First-principles data

Calculations on an H atom (neighbours In at 1.79 Å (which has 4 O), Zn at 2.22 Å (4 O), In at 2.27 Å (5 O); nearest O at 2.59 and 2.74 Å) at an O vacancy holding two H (charge +2; as one H on metal and a hydroxyl; the missing O was bonded to 2 In and 2 Zn; nearest metals In at 2.0 Å, In at 2.2 Å, Zn at 2.2 Å, Zn at 2.3 Å and Ga at 3.4 Å) in amorphous InGaZnO4 with a low mass density of 5.24 g cm⁻³ with LAK on r2SCAN geometries (remark: such values missed their lab check, which had only other elements; a learned potential made the glass) yield a ²H quadrupole coupling constant C_Q of 0.052 MHz and an EFG asymmetry parameter η of 0.24.

With B2GP-PLYP-D3(BJ)//ωB97X-D3(BJ), we obtain for the gas-phase ion-pair formation e⁻ + Si(CH2tBu)Cl3 → SiCl3⁻ + CH2tBu⁺ (rearranged) + e⁻ (remark: not checked against measurements) a thermochemical onset at 0 K of 7.42 eV.

With r2SCAN+rVV10, we obtain for CH4 adsorbed on aminated monoclinic HfO2(001), with 3.8 bridging NH2 and 3.8 bridging OH per nm² (0.95 intact molecules per nm²) (remark: the surface is metastable, as it has a lower form) a distortion energy of the surface on adsorption of 0.00 eV, a deformation energy of the adsorbate of 0.00 eV, an adsorbate-surface interaction energy relative to the deformed fragments of -0.23 eV, a nonlocal dispersion contribution to the adsorption energy of -0.13 eV, a zero-point vibrational energy difference upon adsorption of 0.03 eV and a highest adsorbate harmonic frequency of 3136 1/cm.

With r2SCAN+rVV10, we obtain for the reaction HCl(g) → HCl(surface, split or whole) on reconstructed hydroxylated hexagonal La2O3(0001) with OH groups after adsorption of 1.7 HCl/nm² (1.20 nm^2 surface supercell) (remark: not checked against measurements; a rebuilt layer, which a real surface needn't reach) a coverage-averaged reaction energy, 0 → this coverage of -2.37 eV and a coverage-averaged reaction energy, 0.8 nm⁻² → this coverage of -2.26 eV.

With harmonic transition-state theory on RPBE//rev-vdW-DF2, we obtain for the reaction AlH(acac)* → Al(acac)* + H* on Ru(0001) (acac: acetylacetonate) a log10 of the forward rate coefficient in s⁻¹ at 200 °C of 1.9, a log10 of the forward rate coefficient in s⁻¹ at 300 °C of 3.5, a log10 of the forward rate coefficient in s⁻¹ at 400 °C of 4.7 and a log10 of the backward rate constant in site⁻¹ s⁻¹ at 300 °C and unit coverages of 13.1.

Calculations on the product complex of the gas-phase ligand exchange Ir(acac)(CO)2 + BH3 → IrH(CO)2 + BH2OC(CH3)(CHC(CH3)(O)) (singlet; acac: acetylacetonate) with ωB97X-D3(BJ) yield a S − S(separated reactants) at 298 K and 1 bar of -141.9 J/(mol K), a length of the additional Ir-B bond between the two reactants of 2.79 Å, an Ir–B Mayer BO (additional inter-reactant bond) of 0.15, a length of the additional Ir-H bond between the two reactants of 1.77 Å, an Ir–H Mayer BO (additional inter-reactant bond) of 0.25 and a total Hirshfeld charge of the reactant 1 fragment of 0.07 e.

Calculations on the gas-phase dissociation ZnEt(NEtMe)⁺ → Zn(NEtMe) + C2H5⁺ with ωB97M-V//ωB97X-D3(BJ) (remark: not checked against measurements) yield an E_diss at 0 K of 3.82 eV.

Calculations on the reaction SiH2I* → SiH2* + I* on Si-terminated IrSi(011) (axes b < a < c) with harmonic transition-state theory on optB88-vdW//rev-vdW-DF2 (remark: the same calculation in rev-vdW-DF2 missed its lab check on barriers) yield a log10 of the forward rate coefficient in s⁻¹ at 200 °C of 11.7, a log10 of the forward rate coefficient in s⁻¹ at 300 °C of 11.9, a log10 of the forward rate coefficient in s⁻¹ at 400 °C of 12.0 and a log10 of the backward rate constant in site⁻¹ s⁻¹ at 300 °C and unit coverages of 9.5.

With r2SCAN+rVV10, we obtain for interstitial C at the coincidence interface of tetragonal MoSi2(110) with two sheets of graphene (one solute per 0.71 nm² of interface, 4:13 surface-cell match, rotation angle 13.9°, graphene under 2.1% and 1.8% in-plane strain) (remark: not checked against measurements; an idealized interface, with no sites tried inside the graphene) an interstitial segregation energy from bulk MoSi2 at the lowest-energy segregation site (negative if exothermic) of -4.03 eV.

With ωB97X-D3(BJ), we obtain for the activated complex in the gas-phase reaction between C6H5NH2 and Si(CH3)(OSiH3)3 yielding CH4 and Si(OSiH3)3(NHC6H5) (singlet path; second reactant: a molecular model of a methyl; surface modeled: a low-k organosilicate) a bond-breaking H···N distance of 1.23 Å, a Mayer bond order (MBO) of the H–N bond being broken of 0.44, a bond-breaking Si···C distance of 2.26 Å, a Mayer bond order (MBO) of the Si–C bond being broken of 0.66, a bond-forming H···C distance of 1.47 Å and a H–C Mayer bond order (forming bond) of 0.41.

Calculations on the etch step (*Ge)3GeH + NH3(g) → (*Ge)2GeH(NH2) + *GeH (NH3 breaking the Ge-Ge back bond) on H-terminated Ge(111) (one H per surface Ge atom) (supercell cross-section 1.25 nm²) with HSE06-D3(BJ)//r2SCAN+rVV10 (remark: not checked against measurements) yield a reactant adsorption energy (negative if bound) of -0.14 eV and a relative energy of the product (separated reactants = 0) of 1.26 eV.

With CCSD(T)//ωB97X-D3(BJ), we obtain for the gas-phase dissociative ionization e⁻ + AlH(NMe2)2 → AlH(NMe2) + NMe2⁺ + 2 e⁻ (remark: not checked against measurements; a ground state's spin is unsure; the ion is taken intact, though it has a lower isomer) a thermochemical onset at 0 K of 12.91 eV.

Calculations on the gas-phase reaction AlMe2(OiPr) → AlMe2(OH) + propene with transition-state theory on ωB97M-V//PBE0-D3(BJ) (remark: not checked against measurements) yield a log10(k∞/s⁻¹) at 200 °C of -15.7, a log10(k∞/s⁻¹) at 300 °C of -10.6 and a log10(k∞/s⁻¹) at 400 °C of -6.9.

Calculations on aqueous-phase [Zn(C2H6O2)(H2O)4]2+ (octahedral, singlet, ligand bound by 2 alcohol OH, protonated at coordinated alcohol O ×2; ligand, in any protonation state: ethylene glycol) with ωB97M-V/SMD//B3LYP-D4 with 12 explicit outer waters yield a total IAO charge of the explicit outer hydration shell of 0.53 e.

With transition-state theory on optB88-vdW//r2SCAN+rVV10, we obtain for the reaction MoCl5 → MoCl4* + Cl* at a full inhibitor layer of butylphosphonic acid (bound by BuPO3H2 + OH* → PC4H10O3* + H2O; 4.5 per nm²), less one molecule per cell, on hydroxylated monoclinic ZrO2(-111), with 4.5 bridging OH per nm² (1.33 nm² cell, gas at 10 Pa) (remark: not checked against measurements; a product has no bond to the surface, and might desorb; a surface atom is drawn up, over an unknown barrier; an unconfirmed saddle; the reference layer relaxed to a lower form; with estimated vibrations) a log10 of the net rate per site in s⁻¹ at 250 °C, ignoring competing reactions of -9.4, a log10 of the net rate per site in s⁻¹ at 400 °C, ignoring competing reactions of -7.4 and a log10 of the net rate per site in s⁻¹ at 550 °C, ignoring competing reactions of -6.1.

Calculations on CH3CH* → CH2CH* + H* on Mo(110) with rev-vdW-DF2 yield a dTS(C-H), breaking bond of 1.54 Å, a magnitude of the TS imaginary frequency with the slab atoms held fixed of 915 1/cm, a q_Bader(ads) at the TS of -0.91 e and a ZPE correction to the forward barrier of -0.11 eV.